Simulation summary

formula & system & theory & remark & harmonic frequency ω [cm-1] & harmonic frequency with H replaced by D [cm-1] \\
\hline
α-cristobalite SiO2(101) with 4.9 single silanols per nm² & band of the Si-O stretch of O bonded to Hf and Si (mixed with the Hf-O stretch of O bonded to Hf and Si; one mode per cell) at the reacting site before the step Hf-O-H* + ZnEt2 → Hf-O-ZnEt* + C2H6 (earlier: HfCl4 binds at O-H and loses Cl as HCl, then H2O replaces the grafted group's Cl with OH, releasing HCl (three times)), 1.6 nm² cell & r2SCAN+rVV10 & such values missed their lab check in r2SCAN+rVV10 & 1052 & 1046 \\